First-principles data

HfLaSbO$_{6}$ in P312, No. 149 / r2SCAN meta-GGA / lanthanum phonon band centre: 117 cm-1 / hafnium phonon band centre: 156 cm-1 / antimony phonon band centre: 240 cm-1 / oxygen phonon band centre: 435 cm-1